r²SCAN run on Ca2Pd4SiGeP2 [Amm2] finished: N(E) within ~0.2 eV of EF = 0.392 states/eV per atom, GH = 43.39 GPa, Hill Young's modulus EH = 115.5 GPa, Poisson's ratio (Voigt–Reuss–Hill average) = 0.331, longitudinal sound velocity vl (polycrystalline) = 5.176 km/s, polycrystalline shear wave velocity = 2.600 km/s
r²SCAN run on Zr2MoIn [P4/mmm] finished: N(E) within ~0.2 eV of EF = 0.549 states/eV per atom, ⟨vF⟩ = 4.150 10⁵ m/s, free-carrier plasma energy averaged over all directions = 3.890 eV, in-plane Drude plasma frequency = 4.157 eV, ħω_p,c = 3.292 eV, ρ × λ (directional average) = 16.03 10⁻¹⁶ Ω m²
r²SCAN run on MnWV4 [F-43m] finished: N(E) within ~0.2 eV of EF = 0.720 states/eV per atom, spin polarization near the Fermi level = 69.77 %, largest on-site spin moment = 3.552 μ_B
revTPSS run on SrLa [P4/nmm], at the lattice parameters of CaLa finished: N(E) within ~0.2 eV of EF = 1.158 states/eV per atom
PBEsol run on ZrNb2W3 [P4/mmm] finished: N(E) within ~0.2 eV of EF = 0.977 states/eV per atom, GH = 62.14 GPa, Hill Young's modulus EH = 170.1 GPa, C11 = 320.8 GPa, C12 = 171.0 GPa, C13 = 162.0 GPa
r2SCAN+SOC run on Y2C electride [R-3m] finished: N(E) within ~0.2 eV of EF = 0.773 states/eV per atom, ⟨vF⟩ = 2.287 10⁵ m/s
OFR2 run on Co2C [Pnnm], uniaxial strain ε = -2.4% along [100] finished: N(E) within ~0.2 eV of EF = 0.883 states/eV per atom, E(ε) − E(0) = 3.501 meV per atom, uniaxial normal stress (compression negative) = -4.989 GPa
r²SCAN run on BaAl2AgGe [I4mm] finished: N(E) within ~0.2 eV of EF = 0.241 states/eV per atom, free-carrier plasma energy averaged over all directions = 3.892 eV, in-plane Drude plasma frequency = 4.669 eV, ħω_p,c = 1.357 eV, ρ × λ (directional average) = 24.93 10⁻¹⁶ Ω m², basal-plane ρλ = 17.34 10⁻¹⁶ Ω m²
PBEsol run on NiB [Pnma] finished: N(E) within ~0.2 eV of EF = 0.407 states/eV per atom
r2SCAN+SOC run on TaNb2Au6 [R-3m], at 6 GPa finished: N(E) within ~0.2 eV of EF = 0.268 states/eV per atom
r2SCAN+rVV10 run on AgCu2Al [Pmm2] finished: N(E) within ~0.2 eV of EF = 0.255 states/eV per atom, ⟨vF⟩ = 11.10 10⁵ m/s, free-carrier plasma energy averaged over all directions = 8.319 eV, ρ × λ (directional average) = 8.363 10⁻¹⁶ Ω m²
WC run on Sc2ZnAl [P4/mmm], under biaxial strain of +3% in the (110) plane, other dimensions fixed finished: N(E) within ~0.2 eV of EF = 0.693 states/eV per atom, ⟨vF⟩ = 3.363 10⁵ m/s
PBEsol run on Ni2CuSb [Fm-3m] finished: N(E) within ~0.2 eV of EF = 0.499 states/eV per atom, ⟨vF⟩ = 6.298 10⁵ m/s, free-carrier plasma energy averaged over all directions = 6.544 eV, ρ × λ (directional average) = 7.518 10⁻¹⁶ Ω m²
PBEsol run on Sc2AlIn [Fm-3m] finished: N(E) within ~0.2 eV of EF = 0.503 states/eV per atom, ⟨vF⟩ = 2.798 10⁵ m/s
r2SCAN+rVV10 run on TaNi [P4/mmm] finished: N(E) within ~0.2 eV of EF = 0.904 states/eV per atom, ⟨vF⟩ = 4.774 10⁵ m/s, free-carrier plasma energy averaged over all directions = 6.791 eV, in-plane Drude plasma frequency = 6.921 eV, ħω_p,c = 6.525 eV, ρ × λ (directional average) = 5.691 10⁻¹⁶ Ω m²
revTPSS run on HfMoS3Te [P3m1], on the lattice of TiMoS3Te finished: N(E) within ~0.2 eV of EF = 0.287 states/eV per atom
HSE06 run on Ba3La [Fm-3m] finished: N(E) within ~0.2 eV of EF = 0.929 states/eV per atom, ⟨vF⟩ = 3.855 10⁵ m/s, GH = 9.12 GPa, Hill Young's modulus EH = 21.72 GPa, C11 = 18.79 GPa, C12 = 8.19 GPa
r2SCAN+rVV10 run on Si3Ge [Fm-3m] (remark: doubtful: the k-mesh, or the interpolation on it, may be too coarse) finished: N(E) within ~0.2 eV of EF = 0.434 states/eV per atom, ⟨vF⟩ = 15.33 10⁵ m/s
PBEsol run on NbMo3 [Fm-3m] finished: N(E) within ~0.2 eV of EF = 0.528 states/eV per atom, ⟨vF⟩ = 6.824 10⁵ m/s, GH = 111.7 GPa, Hill Young's modulus EH = 292.8 GPa, C11 = 461.7 GPa, C12 = 154.4 GPa
r²SCAN run on InCuHgSiS4 [I-4] finished: N(E) within ~0.2 eV of EF = 0.478 states/eV per atom
r2SCAN+rVV10 run on GeHf3C3Sn [Pmm2] finished: N(E) within ~0.2 eV of EF = 0.417 states/eV per atom
PBEsol run on Sc2MoC2 [C2/c] finished: N(E) within ~0.2 eV of EF = 0.534 states/eV per atom, GH = 104.7 GPa, Hill Young's modulus EH = 255.8 GPa, Poisson's ratio (Voigt–Reuss–Hill average) = 0.222, longitudinal sound velocity vl (polycrystalline) = 7.582 km/s, polycrystalline shear wave velocity = 4.534 km/s
MN15-L run on ZrMoN [P4/nmm], at a pressure of 12 GPa finished: N(E) within ~0.2 eV of EF = 0.382 states/eV per atom
HSE06 run on NbWSe4 [P2/m], at the lattice parameters of NbWS4 finished: N(E) within ~0.2 eV of EF = 0.397 states/eV per atom
LDA run on VRuGe [P-6m2] finished: N(E) within ~0.2 eV of EF = 0.727 states/eV per atom, ⟨vF⟩ = 4.061 10⁵ m/s
PBEsol run on InZrPd2 [P4/mmm] finished: N(E) within ~0.2 eV of EF = 0.611 states/eV per atom, ⟨vF⟩ = 3.761 10⁵ m/s, free-carrier plasma energy averaged over all directions = 3.954 eV, in-plane Drude plasma frequency = 4.301 eV, ħω_p,c = 3.148 eV, ρ × λ (directional average) = 15.22 10⁻¹⁶ Ω m²
PBEsol run on TaMo2CN2 [Cm] finished: N(E) within ~0.2 eV of EF = 0.292 states/eV per atom, GH = 243.3 GPa, Hill Young's modulus EH = 598.5 GPa, free-carrier plasma energy averaged over all directions = 3.931 eV, ρ × λ (directional average) = 15.20 10⁻¹⁶ Ω m², Poisson's ratio (Voigt–Reuss–Hill average) = 0.230
PBEsol run on V5Al [P4/mmm] finished: N(E) within ~0.2 eV of EF = 0.985 states/eV per atom, GH = 43.10 GPa, Hill Young's modulus EH = 119.5 GPa, C11 = 275.4 GPa, C12 = 132.1 GPa, C13 = 128.0 GPa
LDA run on HfNiGe [P63mc] finished: N(E) within ~0.2 eV of EF = 0.241 states/eV per atom
LDA run on Ag2PtPd [P4/mmm] finished: N(E) within ~0.2 eV of EF = 0.584 states/eV per atom, ⟨vF⟩ = 5.764 10⁵ m/s
MVS run on ScTiP2 [I41/amd] finished: N(E) within ~0.2 eV of EF = 0.422 states/eV per atom
AM05 run on Ti5Mo [P4/mmm] finished: N(E) within ~0.2 eV of EF = 1.915 states/eV per atom